transition-state theory on optB88-vdW//r2SCAN+rVV10 predicts that the reaction HfCp2Me2 → C12H15Hf* + H* (by C-H scission; HfCp2Me2 = bis(cyclopentadienyl)dimethylhafnium) on bare W(110) (1.13 nm² cell, gas at 10 Pa) (remark: r2SCAN+rVV10 missed its lab check on sticking probabilities; a higher saddle may lie on the way; a lower path may exist; other bonds change too; with estimated vibrations) has a log10 of the reverse rate constant in s⁻¹ (250 °C) of -13.9.
transition-state theory on r2SCAN+rVV10 gives the reaction RuCp2 → C10H9Ru* + H* (by C-H scission, on the surface's metal atoms; RuCp2 = bis(cyclopentadienyl)ruthenium) at a full inhibitor layer of acetic acid (bound by AcOH → C2H3O2* + ½ H2; 5.6 per nm²), less one molecule per cell, on clean TiN (100) facet (1.78 nm² supercell, gas pressure 10 Pa) (remark: not checked against measurements; from a constrained structure, not a true saddle; other bonds change too; with estimated vibrations) a log10 of the reverse rate constant in s⁻¹ (250 °C) of 12.5.
transition-state theory on rev-vdW-DF2//r2SCAN+rVV10 gives the reaction [C4H10N]* + MoCl5 → Cl* + [C4H10N]MoCl4 at a full inhibitor layer of butylamine (bound by BuNH2 → C4H10N* + ½ H2; 5.9 per nm²) on clean (110) surface of molybdenum (1.54 nm² supercell, gas pressure 10 Pa) (remark: not checked against measurements; each molecule is taken to wait as the bound ion; from a constrained structure, not a true saddle; the top may be a constrained point on the way into the layer; with estimated vibrations) a log10 of the reverse rate constant in s⁻¹ (400 °C) of -2.8 and a log10 of the reaction probability per collision (400 °C) of -15.4.
transition-state theory on rev-vdW-DF2//r2SCAN+rVV10 predicts that the reaction RuO4 → RuO3* + O* at a full inhibitor layer of ethanol (bound by EtOH → C2H5O* + ½ H2; 5.7 per nm²), less one molecule per cell, on clean (0001) surface of ruthenium (1.57 nm² supercell, gas pressure 10 Pa) (remark: not checked against measurements; an unconfirmed saddle; other bonds change too; the inhibitors move aside, over an unknown barrier; with estimated vibrations) has a log10 of the reverse rate constant in s⁻¹ (250 °C) of 9.4 and a log10 of the reaction probability per collision (250 °C) of 0.0.